Computed values

formula; space group; system; functional; remark; result
clean Co(0001); -; "band of the Co-S stretch of S bonded to C and three Co (mixed with the motion of the slab's own bonds; the lower in wavenumber of 2 such; one mode per cell) at the reacting site after the step EtSH → SEt* + H* (EtSH dissociates at a bond to H), 0.8 nm² cell"; r2SCAN+rVV10; the product may have lower forms; "mean length of the stretching bonds 2.189 Å; Cartesian force constant between the bond's two atoms (along the bond) 6.6 eV/Å²; share of the named motion in the band 66 %"
α-Al2O3 (0001) (hydroxylated, bridging OH: 15.3 nm⁻²); -; "O atom (bonded to C and Ti; accepting an H bond from O; one of 4 alike) of intact adsorbed Ti(OEt)4, coverage 0.73 per nm²"; HSE06 ΔSCF on r2SCAN+rVV10 geometries; not checked against measurements; core-level O 1s binding-energy shift (relative to O bonded to C and Ti in gaseous Ti(OEt)4) -0.70 eV
zinc-blende CdS; F-43m; Pd on Cd's site; DD-RSH-CAM; -; "highest stable charge 2 e; lowest stable charge -1 e"
non-crystalline In-Zn oxide of metal composition In:Zn = 1:5; -; "O atom (bonded to 1 In and 3 Zn; 3.15 Å from the defect) at an O vacancy holding one H (charge +1; as H on metal; the missing O was bonded to 4 Zn; nearest metals Zn at 1.9 Å, Zn at 2.0 Å, Zn at 2.0 Å, Zn at 2.6 Å and In at 3.0 Å)"; r²SCAN; "not checked against measurements; a learned potential made the glass; without the cell's charged background, about 0.2 eV higher per unit of positive charge; with the core hole its sign may differ"; "initial-state O 1s binding-energy shift (relative to its element's mean in the defect-free film) 0.36 eV; initial-state O 1s binding-energy shift (relative to the same atom without the defect) 0.12 eV"
H/Ge(100)-(2×1) with H-Ge-Ge-H dimers; -; etch step (*Ge)2(*GeH)Ge• + COF2(g) → (*Ge)2(*GeH)GeF + COF(g) (the dangling bond taking F from COF2), 1.28 nm² cell; r2SCAN+rVV10; its k-points omit Γ, so the gap may be too wide; "highest occupied level of the slab (before the step, relative to vacuum) -4.94 eV; lowest unoccupied level of the slab (before the step, relative to vacuum) -4.20 eV; highest occupied level of the slab (after the step, with any gaseous product gone, relative to vacuum) -5.22 eV"
the second intermediate in the aqueous cleavage of the Si-O bond of Si(OH)F2-OSi(OH)3 (a cluster model of SiO2) by HF with HCl; -; "3 further explicit waters, etchant at 1 mol/L, its parts already together, associative path; at this point: adduct"; B3LYP-D4/C-PCM; -; Si-O distance (bond to the leaving group) 1.849 Å
AlSb; F-43m; in shear on (111) along [11-2], other stresses relaxed; r²SCAN; -; "strain energy (at 21% shear strain) 87.1 meV/atom; strain energy (at 24.5% shear strain) 113.6 meV/atom; strain energy (at 28% shear strain) 141.8 meV/atom; strain energy (at 31.5% shear strain) 171.0 meV/atom; strain energy (at 35% shear strain) 201.0 meV/atom; strain energy (at 38.5% shear strain) 231.0 meV/atom"
amorphous In-Ga-Zn oxide (In:Ga:Zn = 10:1:1); -; "O atom (bonded to 3 In and 1 Ga; 3.59 Å from the defect) at interstitial H (charge -1; as H on metal; nearest metals In at 1.8 Å, Zn at 2.7 Å, In at 2.9 Å, In at 3.3 Å and Ga at 3.3 Å)"; r²SCAN; "not checked against measurements; a learned potential made the glass; the structure isn't a minimum in HSE06; usually not the lowest form at this charge; without the cell's charged background, about 0.2 eV higher per unit of positive charge; with the core hole its sign may differ"; "initial-state O 1s binding-energy shift (relative to its element's mean in the defect-free film) 0.06 eV; initial-state O 1s binding-energy shift (relative to the same atom without the defect) -0.03 eV"
the reaction Si2H6* → SiH3SiH2* + H* on Ru(10-15) precovered with 8.9 O per nm²; -; 1.35 nm² cell; optB88-vdW//rev-vdW-DF2; "the same calculation in rev-vdW-DF2 missed its lab check on clean surfaces' barriers; it may split as it lands; the search may have missed a lower arrangement of the layer; the barrier may be too low, as DFT didn't follow the whole path"; activation barrier from the adsorbed reactant 0.05 eV
alpha-cristobalite SiO2 (101) surface carrying 4.9 × 10¹⁴ single silanols/cm²; -; "band of the bend of CH bonded to two C and Ir (mixed with the rock of CH2 bonded to two C; the 7th highest in wavenumber of 8 such; one mode per cell) at the reacting site after the step O-H* + Ir(EtCp)(cod) → O-Ir(cod)* + EtCpH (cod = 1,5-cyclooctadiene), 1.6 nm² cell"; r2SCAN+rVV10; "such values missed their lab check in r2SCAN+rVV10; the product may have lower forms"; harmonic wavenumber 909 cm-1
Y- and W-codoped o-ZrO2 (Pca2₁), Y at 6.25% and W at 3.12% of the cation sublattice; -; stress-free, one quasi-random Zr29Y2WO64 cell, uniform polarization reversal with the polar and spacer layers swapping roles; GGA-PBEsol; not checked against measurements; "switching barrier 31.9 meV per formula unit; energy of the reversed state relative to the start, with the dopants left in place 0.4 meV per formula unit; spontaneous polarization (half the charge switched along c) 53.4 μC/cm²"
amorphous In-Ga-Zn oxide (In:Ga:Zn = 1:4:1); -; "O atom (bonded to 2 Ga and 1 Zn; 3.15 Å from the defect) at an O vacancy holding one H (charge +1; as H on metal; the missing O was bonded to 3 Ga; nearest metals Ga at 1.8 Å, Ga at 2.0 Å, Ga at 2.5 Å, Ga at 3.4 Å and In at 3.6 Å)"; r²SCAN; "such values missed their lab check; a learned potential made the glass"; "quadrupole coupling C_Q of ¹⁷O -5.07 MHz; field-gradient asymmetry η 0.61"